Crystal & Symmetry & Case & Method & Remark & Result \\
\hline
MnPt14Pd & P4/mmm & neutral Pt vacancy (site 4 of 5), 32-atom cell & PBEsol & - & density of states within about 0.4 eV of the Fermi energy 1.304 states/eV per atom; spin polarisation near the Fermi level 9.99 %; largest on-site spin moment 3.689 Bohr magnetons \\
cubic ThPt$_{4}$Ge$_{12}$ & Im-3 & - & optB88-vdW & - & density of states within about 0.4 eV of the Fermi energy 0.451 states/eV per atom \\
rhombohedral CaScBi$_{2}$ (11-20) & R-3m & 12.7 Å thick layer & HSE06 & - & WF 4.52 eV \\
L12 NbIr$_{3}$ & - & substitutional Ag on the Nb site, 25% Ag doping & SCAN & - & density of states within about 0.4 eV of the Fermi energy 0.662 states/eV per atom \\
rhombohedral Sc$_{4}$PtCu$_{2}$Ga & R-3m & - & r²SCAN & - & length of lattice vector a 4.630 angstrom; c 22.73 angstrom; volumetric mass density 6.752 g cm⁻³; mean nearest-neighbour distance 2.803 angstrom; closest atom–atom distance 2.785 angstrom \\
trigonal Hf$_{3}$VAl$_{2}$C$_{2}$ (11-20) & P3m1 & 4.7 Å thick layer & r²SCAN & - & mean nearest-neighbour distance 2.251 angstrom; film thickness measured between the outermost atomic centers 3.248 angstrom; closest atom–atom distance 1.950 angstrom \\
monoclinic Be$_{2}$Zn$_{2}$TeSe$_{3}$ & Pm & - & PET-MAD-S 1.6+D3(BJ) (machine-learned potential) & - & G$_{VRH}$ 36.86 GPa; E$_{Hill}$ 92.94 GPa; maximum phonon frequency at Γ (simulation cell) 506.5 cm-1; excess enthalpy over a mechanical mixture of Pmc21 BeZnTe$_{2}$ and Pmc21 BeZnSe$_{2}$ 34.67 meV/atom; ν$_{H}$ 0.261; isotropic aggregate V$_{P}$ 4.718 km s⁻¹ \\
tetragonal Ta$_{2}$Co & I4/mcm & substitutional Pb on the Ta site, 25% Pb doping & HSE06 & - & density of states within about 0.4 eV of the Fermi energy 0.541 states/eV per atom \\
monoclinic Ba$_{3}$LaO$_{4}$ (010) & C2/m & 3.8 Å thick layer & HSE06 & - & density of states within about 0.2 eV of the Fermi energy 0.345 states/eV per atom \\
orthorhombic Au$_{2}$Zn$_{3}$ (100) & Fdd2 & 9.2 Å thick layer & AM05 & doubtful: it includes the strain energy of another functional's geometry & surface energy σ 1.24 J/m^2 \\
monoclinic ordered FeSi$_{1.25}$Ge$_{0.75}$ & C2 & - & HSE06 & - & formation energy per atom 0.26 eV/atom \\
ErCuPb & P63mc & - & PBEsol+SOC & - & computed energy band gap 0.00 eV \\